Simulation summary

[PBEsol] orthorhombic Pb₄Sn₃S₇ in No. 44, -3% uniaxial strain along [100]: volume = 24.6 Å³/atom
[PBEsol] trigonal Sc₂BiSb in No. 156, P3m1 order with 25% unlike pairs: volume = 25.6 Å³/atom
[r2SCAN] Sc8ZrC6 in R-3, at 1.5 GPa: volume = 16.1 Å³/atom
[HSE06+D3] rhombohedral C₄Cl₃CoO₄Si in No. 146, -0.75% uniaxial strain along [11-20]: volume = 20.0 Å³/atom
[MACE-MPA-0 (machine-learned potential)] orthorhombic MgZn₃SeTe₃ in No. 38: volume = 29.5 Å³/atom
[PET-OMat-S (machine-learned potential)] monoclinic ordered Sr₁.₅Ca₁.₅Sn₅ in No. 5: volume = 30.4 Å³/atom
[r2SCAN+rVV10] tetragonal O in No. 139, at 4 GPa, started as I4/mmm: volume = 9.3 Å³/atom
[EAM (force field)] tetragonal Pt₆AgAu in No. 123: volume = 15.3 Å³/atom
[r2SCAN] tetragonal IrPdGe in No. 129, +1% biaxial strain in the (100) plane: volume = 15.9 Å³/atom
[PBEsol] triclinic CuInSnTeSe₃ in No. 1: volume = 27.2 Å³/atom
[WC] Nb6FeRh in Pm-3: volume = 16.3 Å³/atom
[PBEsol] HfZrTa4Mo2C6 in Pm, +1.5% biaxial strain in the (010) plane: volume = 12.5 Å³/atom
[EAM (force field)] cubic TiCo₅ in No. 216, +2.25% biaxial strain in the (001) plane: volume = 12.7 Å³/atom
[MACE-MPA-0 (machine-learned potential)] tetragonal ordered ZnTe₀.₅Se₀.₅ in No. 115: volume = 26.7 Å³/atom
[LAK] ZrHfO4 in R-3m: volume = 11.1 Å³/atom
[PBEsol] GaSc2N3 in Cmcm, -1.5% biaxial strain in the (100) plane: volume = 12.3 Å³/atom
[HISS] orthorhombic Hf₂NbSn in No. 63: volume = 20.4 Å³/atom
[SevenNet-0 (machine-learned potential)] orthorhombic La₆GeAs₂ in No. 38: volume = 29.7 Å³/atom
[PBEsol] monoclinic Al₅NAs₃Sb in No. 8: volume = 21.9 Å³/atom
[HSE06] YNi2B2 in Fddd, +2% uniaxial strain along [001]: volume = 12.2 Å³/atom
[HSE06] tetragonal ordered Pd₄Te₀.₅S₀.₅ in No. 81: volume = 15.9 Å³/atom
[SevenNet-0+D3(BJ) (machine-learned potential)] monoclinic HfZr₃S₃Se₅ in No. 8: volume = 23.4 Å³/atom
[PBEsol] rhombohedral NaInO₂ in No. 166, -1.6% uniaxial strain along [1-100]: volume = 12.4 Å³/atom
[CHGNet 0.3.0 (machine-learned potential)] trigonal BaFeIrO₆ in No. 149, at 1.5 GPa: volume = 15.1 Å³/atom